compound  case  theory  remark  result
bare Al(111)  band of the umbrella of CH3 bonded to N (2 modes per cell) at the reacting site after the step SiMe3* → SiMe2* + Me* (earlier: SiMe3(NMe2) dissociates at its bond to NMe2), 1.1 nm² cell  r²SCAN+rVV10  such values missed their lab check in r2SCAN+rVV10; the product may have lower forms  lowest harmonic frequency in the band 1412 1/cm; harmonic frequency ω of the band's highest-frequency mode 1441 1/cm
H-saturated Si(100)-2×1 (two H per dimer, one on each Si)  band of the O-C stretch of CH3 bonded to O (mixed with the Si-O stretch of O bonded to C and Si; 2 modes per cell) at the reacting site after the step Si-H* + SiPh(OMe)3 → Si-SiPh(OMe)2* + MeOH, A_cell = 1.2 nm²  r²SCAN+rVV10  the product may have lower forms  lowest harmonic frequency in the band 1082 1/cm; harmonic frequency ω of the band's highest-frequency mode 1100 1/cm; ω_harm for an E-field along the surface normal 1082 1/cm; harmonic vibrational frequency (E ∥ surface) 1093 1/cm
low-cristobalite SiO2(101) (single-silanol coverage: 4.9 nm⁻²)  band of the bend of CH bonded to two C (the 4th highest in wavenumber of 8 such; 2 modes per cell) at the reacting site after the step O-H* + SiPh(OMe)3 → O-SiPh(OMe)2* + MeOH, A_cell = 1.6 nm²  r²SCAN+rVV10  such values missed their lab check in r2SCAN+rVV10; the product may have lower forms  lowest harmonic frequency in the band 994 1/cm; harmonic frequency ω of the band's highest-frequency mode 1020 1/cm
Mo(110) (clean)  band of the antisymmetric deformation of CH3 bonded to In (2 modes per cell) at the reacting site after the step InMe3 → InMe2* + Me*, A_cell = 1.1 nm²  r²SCAN+rVV10  such values missed their lab check in r2SCAN+rVV10; the product may have lower forms  lowest harmonic frequency in the band 1435 1/cm; harmonic frequency ω of the band's highest-frequency mode 1440 1/cm
β-Si3N4(0001) with 6.0 NH2/nm² and 6.0 NH/nm²  band of the rock of CH3 bonded to N (the higher in wavenumber of 2 such; 3 modes per cell) at the reacting site after the step N-H* + Hf(NMe2)4 → N-Hf(NMe2)3* + HNMe2, A_cell = 1.5 nm²  r²SCAN+rVV10  such values missed their lab check in r2SCAN+rVV10; the product may have lower forms  lowest harmonic frequency in the band 1251 1/cm; harmonic frequency ω of the band's highest-frequency mode 1267 1/cm; ω_harm for an E-field along the surface normal 1265 1/cm; harmonic vibrational frequency (E ∥ surface) 1258 1/cm
Ir(111) covered by a quarter monolayer of fcc-hollow O in a (2×2) structure  band of the C-C stretch of CH bonded to two C and Ru (mixed with the bend of CH bonded to two C and Ru; the higher in wavenumber of 2 such; 4 modes per cell) at the reacting site after the step RuCp2 → C10H9Ru* + H* (RuCp2 dissociates at a C-H bond of a ring), A_cell = 1.0 nm²  r²SCAN+rVV10  such values missed their lab check in r2SCAN+rVV10; the product may have lower forms  lowest harmonic frequency in the band 1366 1/cm; harmonic frequency ω of the band's highest-frequency mode 1409 1/cm
HfO2(001) (monoclinic, hydroxylated, 7.6 bridging OH/nm²)  band of the bend of OH bonded to two Hf (the 3rd highest in wavenumber of 3 such; 4 modes per cell), A_cell = 1.1 nm²  r²SCAN+rVV10  such values missed their lab check in r2SCAN+rVV10; less sure, as it couples to atoms that were held  lowest harmonic frequency in the band 623 1/cm; harmonic frequency ω of the band's highest-frequency mode 644 1/cm
W(110) (clean)  band of the Mo-F stretch of F bonded to Mo and W (mixed with the W-F stretch of F bonded to Mo and W; 2 modes per cell) at the reacting site after the step MoF6 → MoF5* + F*, A_cell = 1.1 nm²  r²SCAN+rVV10  such values missed their lab check in r2SCAN+rVV10; the product may have lower forms  lowest harmonic frequency in the band 463 1/cm; harmonic frequency ω of the band's highest-frequency mode 483 1/cm
hydroxyl-covered (0001) face of alpha-Al2O3 with 15.3 bridged OH groups/nm²  band of the Mo-Cl stretch of Cl bonded to Mo (mixed with the skeletal bend at Mo bonded to three Cl and two O; the higher in wavenumber of 2 such; 2 modes per cell) at the reacting site after the step O-MoCl4* + H2O → O-MoCl3(OH)* + HCl (earlier: MoCl5 binds at O-H and loses Cl as HCl), A_cell = 1.4 nm²  r²SCAN+rVV10  such values missed their lab check in r2SCAN+rVV10; the product may have lower forms; less sure, as it couples to atoms that were held  lowest harmonic frequency in the band 373 1/cm; harmonic frequency ω of the band's highest-frequency mode 385 1/cm
amorphous InGaZnO4 slab bearing 6.9 OH per square nanometer of surface  band of the Ga-O stretch of OH bonded to Ga (mixed with the Al-C stretch of CH3 bonded to Al; the higher in wavenumber of 2 such; 2 modes per cell) at the reacting site after the step O-H* + O-AlMe2* → (O)2AlMe* + CH4 (earlier: AlMe3 monomer binds at O-H and loses Me as CH4), A_cell = 1.2 nm²  r²SCAN+rVV10  such values missed their lab check in r2SCAN+rVV10; one small patch, and a learned potential made the glass; noisy force constants; the product may have lower forms  lowest harmonic frequency in the band 693 1/cm; harmonic frequency ω of the band's highest-frequency mode 705 1/cm; ω_harm for an E-field along the surface normal 702 1/cm; harmonic vibrational frequency (E ∥ surface) 695 1/cm
Ru(0001) (clean)  band of the in-plane vibration of H bonded to three Ru (mixed with the bend of NH bonded to three Ru; 2 modes per cell) at the reacting site after the step NH2* → NH* + H* (earlier: NH2 is adsorbed alone), A_cell = 1.0 nm²  r²SCAN+rVV10  such values missed their lab check in r2SCAN+rVV10; the product may have lower forms  lowest harmonic frequency in the band 720 1/cm; harmonic frequency ω of the band's highest-frequency mode 743 1/cm